First-principles data

Task: estimate the PBEsol ΔSCF on r²SCAN+rVV10 geometries result for a Cl atom (bonded to W) of intact adsorbed WCl6 on hydroxylated monoclinic HfO2(-111), with 2.3 terminal OH and 2.3 bridging OH per nm² (coverage 0.76 per nm²) (remark: not checked against measurements; at best metastable, as a reacted form is lower; a bond of the surface opens; less sure, as electrons probably drifted into a level that the hole pulls down).
Answer: Cl 2p3/2 core-electron binding energy shift (ΔCEBE) relative to Cl bound to W in an isolated WCl$_6$ molecule -2.04 eV